DFT results

When Sn2Bi2S5 (Pnma, orthorhombic) is calculated with HSE06, the theoretical E_g is 1.3 eV. We ran r2SCANh on Mg24Al15SbN32 (P1) (no spin) and found that its theoretical E_g is 2.3 eV. We ran r2SCAN+rVV10 on the Sn15TiH64(01-1) surface (P1, triclinic) and found that its specific surface energy is 0.1 J m-2. When the AlTa4Ge(101) surface (I422, tetragonal) is calculated with r²SCAN, the specific surface energy is 2.5 J m-2. When RbC4O4N3H2 (P-1, triclinic) is calculated with r²SCAN, the area-weighted mean surface energy from the Wulff construction is 0.15 J m-2, the surface area fraction of the dominant form on the equilibrium crystal shape is 25 %, the Wulff shape flatness is 2.33, the elongation of the equilibrium morphology is 1.24, the equilibrium morphology sphericity is 0.77 and the formation energy of a 5 nm nanoparticle is -0.655 eV per atom. When La2ZrO5 (Pnma) is calculated with r2SCAN+rVV10, the ΔH_f is -3.8 eV per atom. When interstitial B (B_i) in L12 Al3Ti (Pm-3m, cubic) is calculated with r²SCAN (remark: sensitive to the k-mesh), the B binding energy (one added atom) is -1.33 eV. We ran r2SCAN0 on Sc16ZnMg7O32 (P-43m, cubic) and found that its magnetization M is 0.0 μB per atom. We ran r²SCAN on GaAg2Sc (Fm-3m, cubic) and found that its elongation of the equilibrium morphology is 1, its Wulff shape flatness is 1, its area-weighted mean surface energy from the Wulff construction is 1.12 J m-2, its formation energy of a 5 nm nanoparticle is -0.134 eV per atom and its equilibrium morphology sphericity is 0.95. When LiKO (Cmce, orthorhombic) is calculated with PBE0, the theoretical E_g is 4.7 eV. We ran r²SCAN on Ir2KO6 (P-31m, trigonal) and found that its shear modulus G is 24 GPa and its Young's modulus is 64 GPa. We ran r²SCAN on Pt2Ca2Ge (C2/c, monoclinic) and found that its ρ is 8.57 g/cm3, its signed distance to the hull of all other phases (positive above) is -23 meV/atom, its atomisation energy per atom is 4.91 eV per atom and its density of states at the Fermi level is 0.46 per eV per atom. We ran the study of a defect in HSE06 (with r2SCAN's lattice and size correction) on Mo on Sc's site in cubic Sc2O3 (Ia-3) and found that its HSE06 donor charge transition level below the conduction band minimum is 2.51 eV, its HSE06 defect acceptor level above the VBM is 5.50 eV and its deepest defect transition level measured from the nearer of the VBM and CBM (HSE06) is 2.54 eV. When Te-site Bi (Bi_Te) in GaAgTeS (Cc, monoclinic) is calculated with the study of a defect (r2SCAN+rVV10, against HSE06's band edges), the mid-gap defect formation energy in the most favourable chemical-potential limit is 1.57 eV. We ran the study of adsorption in HSE06 (starting from r2SCAN+rVV10's structures) on the CN(0001) surface (R-3m, rhombohedral) (slab: large) and found that its energy of adsorption of CO from the Heyd–Scuseria–Ernzerhof (HSE06) functional is 0.00 eV. We ran r2SCANh on Ti8ScLa7Sb8O48 (P312, trigonal) and found that its magnetization M is 0.0 μB per atom.